First-principles data

Task: estimate the HSE06 hybrid DFT result for PdBi in P21/c (r2SCAN structure, axes a < c < b).
Answer: resistivity scaling figure of merit ρλ (constant-λ approximation, from orientation-averaged σ) 14.7 ×10⁻¹⁶ Ω m²

Q: What does HSE06 hybrid DFT give for potassium on a lattice site in Si (remark: a charge may not be stable; a further charge may be stable)?
A: The upper limit of the stable charge-state range is 1 e.